WNiSi in Amm2, Au dopant on a Ni site (next to 6 Si), 8.33% Au substitution by vdW-DF-cx => N(E) within ~0.4 eV of E_F 0.603 states/eV per atom
Hf4ZrNbN6 in P3m1, Pb substituting for Hf (site 1 of 4), 25% Pb by DFT (r2SCAN) => N(E) within ~0.4 eV of E_F 0.276 states/eV per atom
FeCoNi6 in P4/mmm, neutral Co antisite on the Ni site (next to 4 Fe and 8 Ni), 32 atoms per supercell by DFT (r2SCAN) => N(E) within ~0.4 eV of E_F 0.793 states/eV per atom, spin polarization near the Fermi level -66.20 %, net spin magnetization integrated over the cell 38.28 Bohr magnetons, maximum atom-resolved spin moment 3.120 Bohr magnetons
MnCo7 in R-3m, Al dopant on a Co site (site 1 of 4), substituted fraction x = 1/28 by DFT-PBEsol => N(E) within ~0.4 eV of E_F 1.297 states/eV per atom, spin polarization near the Fermi level -57.54 %, net spin magnetization integrated over the cell 56.8 Bohr magnetons, maximum atom-resolved spin moment 2.684 Bohr magnetons
CoNiSi4 in R-3m, neutral Si antisite on the Ni site, 24 atoms per supercell by DFT-PBEsol => N(E) within ~0.4 eV of E_F 0.265 states/eV per atom
CSi3 in R-3m, N dopant on a C site, substituted fraction x = 1/8 by vdW-DF-cx (remark: doubtful) => N(E) within ~0.4 eV of E_F 0.196 states/eV per atom
alpha-tin monoxide by rSCAN => N(E) within ~0.4 eV of E_F 0.033 states/eV per atom
AgSnSe2 (silver tin diselenide) in R-3m, Ti dopant on a Sn site, 25% Ti substitution by rSCAN => N(E) within ~0.4 eV of E_F 0.278 states/eV per atom